{"compound": "TiTa6W5", "space_group": "Immm, #71", "method": "optB86b-vdW", "mean density of states in a window of roughly ±0.4 eV centred on E_F [states/eV per atom]": 0.919}
{"compound": "Ba2MgPd4In3", "space_group": "C222, #21", "system": "substitutional lanthanum on the barium site (La_Ba), sublattice concentration 1/6", "method": "BEEF-vdW", "mean density of states in a window of roughly ±0.4 eV centred on E_F [states/eV per atom]": 0.578}
{"compound": "TaWSe3Te", "space_group": "Imm2", "system": "neutral Se-on-Te antisite, 24-atom cell", "method": "DFT (r2SCAN)", "mean density of states in a window of roughly ±0.4 eV centred on E_F [states/eV per atom]": 0.397}
{"compound": "W2TiMoTe8", "space_group": "Pmm2, #25", "system": "neutral missing tellurium atom (v_Te) (next to 2 Mo and 1 W), supercell of 24 atoms", "method": "HSEsol", "mean density of states in a window of roughly ±0.4 eV centred on E_F [states/eV per atom]": 0.301}
{"compound": "WMoNi2", "space_group": "P4/mmm", "system": "Ta substituting for W, 1 in 8", "method": "HSE12s", "mean density of states in a window of roughly ±0.4 eV centred on E_F [states/eV per atom]": 0.636}
{"compound": "Ti2Pt9Ge", "space_group": "P4/mmm", "method": "MVS", "mean density of states in a window of roughly ±0.4 eV centred on E_F [states/eV per atom]": 0.483}
{"compound": "Sc6In2O", "space_group": "Fm-3m, #225", "system": "substitutional cadmium on the indium site (Cd_In), sublattice concentration 1/8", "method": "DFT (r2SCAN)", "mean density of states in a window of roughly ±0.4 eV centred on E_F [states/eV per atom]": 1.007}
{"compound": "HfZrO", "space_group": "P3m1, #156", "system": "neutral missing oxygen atom (v_O), supercell of 27 atoms", "method": "DFT (PBEsol)", "mean density of states in a window of roughly ±0.4 eV centred on E_F [states/eV per atom]": 0.415}
{"compound": "ordered Li2RhAl0.25Ga0.75", "space_group": "P-43m, #215", "method": "SCAN+rVV10", "remark": "doubtful: the cell isn't fully relaxed", "mean density of states in a window of roughly ±0.4 eV centred on E_F [states/eV per atom]": 0.280, "energy relative to the composition-weighted average of Li2RhGa and Li2RhAl in their F-43m forms [meV atom⁻¹]": -1.541}
{"compound": "Ti2IrGe2", "space_group": "P4/mnc", "system": "neutral Ir vacancy, 40-atom cell", "method": "SCAN+rVV10", "mean density of states in a window of roughly ±0.4 eV centred on E_F [states/eV per atom]": 0.666}
{"compound": "Sr5Al6", "space_group": "P-6m2, #187", "system": "neutral missing strontium atom (v_Sr) (5-fold site), supercell of 33 atoms", "method": "DFT (r2SCAN)", "mean density of states in a window of roughly ±0.4 eV centred on E_F [states/eV per atom]": 0.626}
{"compound": "Ni2AuCu8", "space_group": "C2/m, #12", "method": "vdW-DF3-opt1", "mean density of states in a window of roughly ±0.4 eV centred on E_F [states/eV per atom]": 0.511}